DFT results

Sb + Au system (two neutral atoms in free space), lowest-energy state found, zero impact parameter, as a function of c.m. collision energy by scalar-relativistic ωB97M-V (remark: not checked against measurements) => distance of closest approach at 1 eV 2.012 Å, distance of closest approach at 3 eV 1.922 Å, distance of closest approach at 10 eV 1.751 Å, distance of closest approach at 30 eV 1.539 Å, distance of closest approach at 100 eV 1.276 Å, distance of closest approach at 300 eV 1.023 Å
bare Co(0001), (benzene)(1,3-cyclohexadiene)ruthenium adsorbed, 0.84 nm² cell by transition-state theory on rev-vdW-DF2//r²SCAN+rVV10 (remark: this method missed its lab check on desorption; crowded by its periodic images; the adsorbed molecule has a nearly broken bond) => molecular desorption activation energy from the local Arrhenius slope at 250 °C 1.96 eV, lg(k_des/s⁻¹), molecular desorption, T = 150 °C -5.6, lg(k_des/s⁻¹), molecular desorption, T = 250 °C -1.1, lg(k_des/s⁻¹), molecular desorption, T = 350 °C 1.9, lg(k_des/s⁻¹), molecular desorption, T = 450 °C 4.0
one W atom on free-standing pristine monolayer 1H-WSe2, at 6% biaxial tension by rev-vdW-DF2 on r²SCAN+rVV10 geometries (remark: the same calculation in r2SCAN+rVV10 missed its lab check) => binding strength at the deepest site, measured from the isolated atom (positive if bound) 6.31 eV, ΔETS for atom permeation, referenced to the gas-phase atom -3.54 eV
a-InGaZnO4 (low density, 4.75 g/cc), O atom (bonded to 1 Ga and 2 Zn; 2.79 Å from the defect) at interstitial H (charge -1; as H on metal; nearest metals Ga at 1.6 Å, Zn at 2.4 Å, Ga at 3.3 Å, Zn at 3.4 Å and Zn at 3.5 Å) by DFT (r2SCAN) (remark: such values missed their lab check; a learned potential made the glass; usually not the lowest form at this charge) => ¹⁷O NMR quadrupolar coupling parameter C_Q 4.05 MHz, quadrupole asymmetry parameter η 0.62
α-Al2O3 (R-3c), Mn(Al) defect, most stable configuration of each charge state by hybrid DFT (HSE06) (remark: the supercell may bias an open shell's anisotropy; not checked against measurements) => biaxial strain coefficient of the formation energy ((001) plane, tensile strain positive) in charge state -1, Fermi energy at the valence-band maximum -318 meV/%, rate of change of formation energy with axial tensile strain, stress applied along [100] only, charge -1, electron chemical potential at the valence band maximum -111 meV/%
(0001) face of 4H-SiC with one fluorine atom bonded to every surface silicon atom, etch step (*C)3SiF + H(g) → Si-H-C, with the radical bridging the two atoms whose bond has parted (H• breaking the Si-C back bond, from the C side), 0.98 nm² supercell by r²SCAN+rVV10 (remark: on the hexagonally stacked one of this polytype's two terraces) => theoretical thin-slab energy gap before the reaction step, taking surface states into account 2.78 eV, theoretical E_LUMO − E_HOMO of the reacted thin slab (surface states counted, any gas product removed) 0.88 eV
free-standing HfO2 slab (parent phase: tetragonal P42/nmc, orientation: (101), cation layers: 6), indexed on a 3.6 × 3.6 × 5.2 Å cell, bare, doped with 1 N for O and 1 F for O per 45 Å² cell, dopants in the outermost cation layer by r²SCAN on r²SCAN+rVV10 geometries (remark: the same calculation in r2SCAN+rVV10 missed its lab check; the doped film is only metastable; the doped film is only metastable with the dopants in the middle) => segregation energy (mid-slab reference, negative values favourable) -0.916 eV per N
amorphous MoO3 with 4.1 OH/nm² (model of the native oxide on Mo), reaction O-H* + MoCl5 → O-MoCl4* + HCl at a full inhibitor layer of 3-hexyne (bound by hexyne + H* → C6H11*; 2.7 per nm²), less one molecule per cell,, 1.46 nm² supercell, gas pressure 10 Pa by transition-state theory on r²SCAN+rVV10 (remark: not checked against measurements; from a constrained structure, not a true saddle; one patch of a glass that a learned potential made; the constraint may raise the top; the products lie above the transition state; with estimated vibrations) => Arrhenius parameter Ea for the rate constant from the adsorbed state at 400 °C 0.51 eV, base-10 logarithm of the Arrhenius A factor for reaction from the adsorbed precursor state in s⁻¹ at 400 °C 14.7, lg(k/s⁻¹) for the reaction starting from the adsorbed state, 400 °C 10.9, log10 of the probability of reaction per gas-surface collision at 400 °C -1.7
amorphous oxide with a metal composition of In:Ga:Zn = 10:1:1, O atom (bonded to 3 In; 2.76 Å from the defect) at an O vacancy (charge +2; the missing O was bonded to 3 In and 1 Zn; nearest metals In at 2.5 Å, In at 2.5 Å, In at 2.6 Å, Zn at 2.7 Å and In at 3.3 Å) by DFT (r2SCAN) (remark: such values missed their lab check; a learned potential made the glass) => ¹⁷O NMR quadrupolar coupling parameter C_Q 5.29 MHz, quadrupole asymmetry parameter η 0.29
added lithium atom in amorphous SiO2 with OH/Si = 1/6, total cell charge +1, mean over cells of the lowest-energy site by DFT (r2SCAN) (remark: this method missed its lab check; the glass is a bond-switching model) => separation of the lithium atom from its closest neighbor 1.99 Å
Ir_5 on clean TiN(100), non-reacted adsorption configuration by DFT-PBEsol (remark: the same calculation in r2SCAN+rVV10 missed its lab check; a larger cell may hold a lower, longer shape) => energy of the heaped or upright form less the flat-lying form -1.28 eV
a shorted capacitor of wurtzite Al0.67Sc0.33N (0001) between Al(111) electrodes, 8 cation planes thick, ordered alloy with zigzag chains of the rarer cation, fcc Al strained to fit the film, abrupt single-domain model, with 1/3 F added for each outermost cation at its top interface, polarized toward the top interface by r²SCAN+rVV10 (remark: not checked against measurements; an electrode reconstructed) => out-of-plane zero-field polarization of the structure at the film center, relative to the layered hexagonal phase 104.6 μC/cm2, electric flux density at the center of the film 104.4 μC/cm2, perpendicular strain ε⊥ at the centre of the film, measured from bulk with the same in-plane lattice -0.1 %
dissociation of adsorbed WOCl4 into adsorbed WCl4 and O on W(110) by optB88-vdW//rev-vdW-DF2 (remark: the same calculation in rev-vdW-DF2 missed its lab check; it probably has a faster way to split) => transition-state energy relative to the adsorbed reactant 0.13 eV, energy of the activated complex relative to the reactant in the gas phase -4.51 eV
SiO2 on Si0.75Ge0.25(001) pseudomorphic to Si, O vacancy (charge 0; 0.7 Å into the amorphous SiO2 from the interface; nearest its centre are Si at 1.3 Å, Si at 1.4 Å and O at 2.4 Å) in a stack by PBEsol on HSE06 geometries (remark: atoms' shifts narrowly missed their lab check; one small model of the interface; the alloy is an ordered stand-in) => defect-induced initial-state Si 2p core-level shift for one atom 1.3 Å from the defect center 0.01 eV, defect-induced initial-state Si 2p core-level shift for one atom 1.4 Å from the defect center -0.07 eV, defect-induced initial-state O 1s core-level shift for one atom 2.4 Å from the defect center 0.07 eV, defect-induced initial-state O 1s core-level shift for one atom 2.5 Å from the defect center -0.01 eV, initial-state ΔBE(O 1s) due to the defect (avg. of 2 atoms, 2.6 Å from defect center) 0.04 eV, defect-induced initial-state Si 2p core-level shift for one atom 3.1 Å from the defect center 0.15 eV
In-Zn-O in the amorphous phase (In:Zn at. ratio 1:3), Zn atom (bonded to 4 O; 3.99 Å from the defect) (the higher in coupling of 2 such) at an O vacancy holding one H (charge -1; as H on metal; the missing O was bonded to 1 In and 3 Zn; nearest metals Zn at 1.5 Å, Zn at 1.7 Å, Zn at 1.8 Å, Zn at 2.6 Å and Zn at 2.9 Å) by LAK on r²SCAN geometries (remark: such values missed their lab check; a learned potential made the glass; metals trap two of the electrons, and in HSE06 such forms are almost never as stable as charge +1) => ⁶⁷Zn quadrupole coupling constant (C_Q) -18.8 MHz
gaseous Zn(NCO), name: (isocyanato)zinc by ωB97M-V//ωB97X-D3(BJ) => cation energy change on optimisation from the neutral molecule's geometry -0.28 eV, anion energy change on optimisation from the neutral molecule's geometry -0.28 eV
Si(100)-(2×1):F with one F per dimer atom, etch step F2(g) → F (on a further Si) + F (on the site's neighbour Si and the site's own Sn), with the surface's Si-Sn (the named bond) parted (the first reaction of F2 near the Sn-Si back bond of (*Si)2SnF2; once the site has reacted with 1 F2; Sn in place of the reacting Si atom), 1.18 nm² supercell by rev-vdW-DF2//r²SCAN+rVV10 (remark: not checked against measurements) => E_ads of the reactant (negative if bound) -0.11 eV, ΔE (separated reactants → product) -5.65 eV
the Al adatom on Al/Ni-terminated D513 Ni2Al3(11-20), ideal cut by DFT (r2SCAN) (remark: this method missed its lab check on pure metals' adatoms; its lowest form is Al on Ni's site plus Ni adatom; this ideal face wouldn't be stable in equilibrium) => hopping barrier along [001] 0.58 eV, energy barrier for migration parallel to [001] from the lowest metastable minimum on the path 0.55 eV, migration barrier across [001] 1.12 eV, diffusion barrier across [001] measured from the lowest-energy metastable state on the pathway 1.08 eV
wurtzite Al0.67Sc0.33N containing 8.33 at.% lutetium relative to total cations, stress-free, Al28Sc16Lu4N48 SQS supercell, one configuration, monodomain by hybrid DFT (HSE06) (remark: not checked against measurements) => elastic stiffness constant C11 288 GPa, elastic stiffness constant C12 148 GPa, elastic stiffness constant C13 134 GPa, elastic stiffness constant C33 189 GPa, elastic stiffness constant C44 101 GPa
amorphous oxide with a metal composition of In:Ga:Zn = 2:1:1, In atom (with a share of the trapped electrons; neighbours O at 2.16, 2.18, 2.22 and 2.26 Å; nearest metal In at 2.80 Å; 3.87 Å from the defect) at interstitial H (charge -1; as a hydroxyl; nearest metals In at 2.6 Å, In at 2.7 Å, Zn at 2.8 Å, Ga at 2.8 Å and Zn at 3.2 Å) by r²SCAN ΔSCF (remark: not checked against measurements; a learned potential made the glass; it may ionize in a larger cell; metals trap two of the electrons, and in HSE06 such forms are almost never as stable as charge +1; without the cell's charged background, about 0.2 eV higher per unit of positive charge) => ΔBE(In 3d) relative to the In mean in the defect-free film -0.71 eV
CuAl2 (I4/mcm), free-standing 0.49 nm diameter [110] nanowire, 11 atoms per repeat, as Al7Cu4, 300 K, current along the wire by PBEsol on rescaled r²SCAN geometries (remark: not checked against measurements; partly reconstructed from the ideal cut) => ballistic conductance at E − EF = -0.2 eV 2.63 G₀, ballistic conductance at E − EF = -0.1 eV 2.08 G₀, ballistic conductance at E − EF = +0.1 eV 2.02 G₀, ballistic conductance at E − EF = +0.2 eV 2.39 G₀
Se + Y system (two neutral atoms in free space), state: lowest found, energy reference: free atoms by scalar-relativistic Hartree-Fock (remark: not checked against measurements) => E_int at R = 0.7 Å 651.3 eV, E_int at R = 0.8 Å 401.7 eV, E_int at R = 0.9 Å 261.5 eV, E_int at R = 1 Å 174.2 eV, E_int at R = 1.1 Å 117.0 eV, E_int at R = 1.2 Å 79.02 eV
dissociation of adsorbed MoO2F2 into adsorbed MoO2F and F on Mo(110) by rev-vdW-DF2 (remark: this method missed its lab check; the saddle has no imaginary mode on a rigid slab; it probably has a faster way to split) => transition-state energy relative to the adsorbed reactant 0.45 eV, energy of the activated complex relative to the reactant in the gas phase -3.60 eV
*SiHCl2 → *SiCl2 + *H on the Si/Ti-terminated Ti5Si3(0001) facet by harmonic transition-state theory on optB88-vdW//rev-vdW-DF2 (remark: the same calculation in rev-vdW-DF2 missed its lab check on barriers; the program warned about an electronic state) => lg(k_fwd/s⁻¹) at 200 °C 10.8, lg(k_fwd/s⁻¹) at 300 °C 11.2, lg(k_fwd/s⁻¹) at 400 °C 11.5, log10 of the backward rate constant in site⁻¹ s⁻¹ at 300 °C and unit coverages 2.6